compound; space group; system; functional; remark; result
MgP2O6; C2/c; interstitial H; r²SCAN with HSE06 band edges; -; "(1+/1-) defect level above the top of the valence band 4.49 eV; (1+/1-) defect level below the bottom of the conduction band 3.25 eV"
Ga2TeS2; Cc; Ga vacancy, site 4a at 0 0.07 0; HSE06; further charges may be stable; "(1+/0) defect level above the top of the valence band 0.65 eV; (1+/0) defect level below the bottom of the conduction band 1.88 eV; (0/1-) defect level above the top of the valence band 0.98 eV; (0/1-) defect level below the bottom of the conduction band 1.55 eV; (1-/2-) defect level above the top of the valence band 1.66 eV; (1-/2-) defect level below the bottom of the conduction band 0.87 eV"
GaScMgO4; Imma; Pr-on-Sc substitution; r²SCAN with HSE06 band edges; 4f levels left out; "(1+/0) defect level above the top of the valence band 0.76 eV; (1+/0) defect level below the bottom of the conduction band 4.02 eV"
CuAu-type In0.5Ga0.5P; -; P vacancy; DD-RSH-CAM; -; "(1+/0) defect level above the top of the valence band 1.26 eV; (1+/0) defect level below the bottom of the conduction band 0.57 eV"
Al3YN4; Cm; Ni interstitial defect; HSE06; further charges may be stable; "(2+/1+) defect level above the top of the valence band 1.15 eV; (2+/1+) defect level below the bottom of the conduction band 2.59 eV; (1+/0) defect level above the top of the valence band 1.98 eV; (1+/0) defect level below the bottom of the conduction band 1.76 eV"
monoclinic HfO2; P21/c; C on O's site next to F on O's site; r2SCAN; -; "(4+/2+) defect level above the top of the valence band 1.77 eV; (2+/1-) defect level above the top of the valence band 1.96 eV"
RuBiSe; P2_1/c; Br-on-Se substitution; r²SCAN with HSE06 band edges; further charges may be stable; "(1+/0) defect level above the top of the valence band 0.94 eV; (1+/0) defect level below the bottom of the conduction band 0.01 eV"
orthorhombic BeSiN2; Pna2_1; Si-on-Be antisite defect; HSE06; further charges may be stable; "(2+/0) defect level above the top of the valence band 4.68 eV; (2+/0) defect level below the bottom of the conduction band 1.82 eV"
stibioclaudetite (SbAsO3); P21/c; Cl on O's site, site 4e at 0.02 0.59 0.67; HSE06; further charges may be stable; "(1+/1-) defect level above the top of the valence band 3.05 eV; (1+/1-) defect level below the bottom of the conduction band 1.45 eV"
CdCu2GeTe2Se2; Fmm2; Ge vacancy; r²SCAN+rVV10 with HSE06 band edges; -; "(2-/3-) defect level above the top of the valence band 0.53 eV; (2-/3-) defect level below the bottom of the conduction band 0.08 eV"
Mg2Si2AsP3; C2; Al on Mg's site; HSE06; -; "(1+/0) defect level above the top of the valence band 1.89 eV; (1+/0) defect level below the bottom of the conduction band 0.04 eV"
Y2S3; Pnma; Zr-on-Y substitution, site 4c at 0.01 0.25 0.19; HSE06; -; "(1+/0) defect level above the top of the valence band 1.43 eV; (1+/0) defect level below the bottom of the conduction band 0.02 eV"
Mo3Bi10O24; C2; O vacancy, site 4c at 0.11 0.76 0.42; HSE06; further charges may be stable; "(2+/0) defect level above the top of the valence band 2.87 eV; (2+/0) defect level below the bottom of the conduction band 0.94 eV; (0/1-) defect level above the top of the valence band 3.10 eV; (0/1-) defect level below the bottom of the conduction band 0.71 eV"
orthorhombic antiperovskite Ca3SiO; Pnma; O-on-Si antisite defect; HSE06; further charges may be stable; "(1+/0) defect level above the top of the valence band 0.38 eV; (1+/0) defect level below the bottom of the conduction band 0.24 eV"
In2GeS4; Pnma; S on In's site, site 4c at 0.07 0.25 0.1; HSE06; -; "(1+/1-) defect level above the top of the valence band 0.56 eV; (1+/1-) defect level below the bottom of the conduction band 0.74 eV"
ordered InAs0.75P0.25; Pmm2; C-on-P substitution; HSE06; -; "(0/1-) defect level above the top of the valence band 0.02 eV; (0/1-) defect level below the bottom of the conduction band 0.62 eV"
In2SrO4; Pnma; N-on-O substitution, site 4c at 0.29 0.25 0.83; r²SCAN with HSE06 band edges; further charges may be stable; "(0/1-) defect level above the top of the valence band 1.93 eV; (0/1-) defect level below the bottom of the conduction band 1.54 eV"
ordered CaMgGe0.5Si0.5; P4mm; B-on-Si substitution; r²SCAN with HSE06 band edges; -; "(0/1-) defect level above the top of the valence band 0.01 eV; (0/1-) defect level below the bottom of the conduction band 0.48 eV"
chalcopyrite AlCuSe2; I-42d; Se self-interstitial; r²SCAN with HSE06 band edges; -; "(0/2-) defect level above the top of the valence band 2.04 eV; (0/2-) defect level below the bottom of the conduction band 0.24 eV"
beta-TeO3; -; H interstitial defect; HSE06; -; "(1+/0) defect level above the top of the valence band 2.89 eV; (1+/0) defect level below the bottom of the conduction band 0.04 eV"
AlMg2AgTe4; I-42m; vanadium-on-Mg substitution; DD-RSH-CAM; -; "(1+/0) defect level above the top of the valence band 0.26 eV; (1+/0) defect level below the bottom of the conduction band 2.95 eV"
Ca2Ba3Si2N6; C2/c; Al-on-Si substitution; HSE06; -; "(0/1-) defect level above the top of the valence band 0.44 eV; (0/1-) defect level below the bottom of the conduction band 2.19 eV"
ordered AgInTe0.5Se1.5; C2; In-on-Ag antisite defect; r²SCAN+rVV10 with HSE06 band edges; further charges may be stable; "(2+/1+) defect level above the top of the valence band 0.88 eV; (2+/1+) defect level below the bottom of the conduction band 0.05 eV; (1+/0) defect level above the top of the valence band 0.89 eV; (1+/0) defect level below the bottom of the conduction band 0.03 eV"
hafnon (HfSiO4); -; F-on-O substitution neighboring the Hf vacancy; PBE0; -; (1-/3-) defect level above the top of the valence band 2.31 eV